Calculations on Ir3LaP (I4mm, no. 107) with r²SCAN yield a R(450 nm) of 49 %, a R(550 nm) of 53 %, a R(633 nm) of 59 % and a R(650 nm) of 60 %.
With r²SCAN, we obtain for RuMnSi2 (P4/mmm, no. 123) a R(450 nm) of 51 %, a R(550 nm) of 40 %, a R(633 nm) of 36 % and a R(650 nm) of 34 %.